DFT results

1. Zr5ZnSb3 (P63/mcm), r2SCAN structure: r2SCAN+SOC mean Fermi velocity 3.55 ×10⁵ m/s
2. SnHgSr (P6₃mc, #186), DFT-r2SCAN optimised crystal structure: HSE06 (remark: its Fermi surface is small, so slight doping could change this greatly) mean Fermi velocity 6.65 ×10⁵ m/s
3. PdP₃ (Im-3, #204), DFT-r2SCAN optimised crystal structure: LAK mean Fermi velocity 3.09 ×10⁵ m/s
4. heazlewoodite-type Ni₃Se₂, DFT-r2SCAN optimised crystal structure: r2SCAN+SOC mean Fermi velocity 4.01 ×10⁵ m/s
5. AuLuGe (P6₃mc, #186), DFT-r2SCAN optimised crystal structure: PBEsol mean Fermi velocity 4.27 ×10⁵ m/s
6. trigonal BaSi₂, DFT-r2SCAN optimised crystal structure: r2SCAN+SOC mean Fermi velocity 6.73 ×10⁵ m/s
7. Pt2Al (Pnma), r2SCAN structure, axes b < a < c: PBEsol mean Fermi velocity 5.30 ×10⁵ m/s
8. orthorhombic RuB₂, structure optimized with r2SCAN, axes chosen so that b > c > a: r2SCAN+SOC mean Fermi velocity 5.26 ×10⁵ m/s
9. PbZnCa (P6₃/mmc, #194), DFT-r2SCAN optimised crystal structure: r2SCAN mean Fermi velocity 6.59 ×10⁵ m/s
10. ZnNi₂Ge (Fm-3m, #225), DFT-r2SCAN optimised crystal structure: PBEsol mean Fermi velocity 6.64 ×10⁵ m/s
11. Al₂Ba₃Ge₂ (Immm, #71), r2SCAN-relaxed structure, a < b < c: r2SCAN+SOC mean Fermi velocity 3.86 ×10⁵ m/s
12. Al₉Rh₂ (P2₁/c, #14), r2SCAN-relaxed structure, a < b < c: PBEsol mean Fermi velocity 6.02 ×10⁵ m/s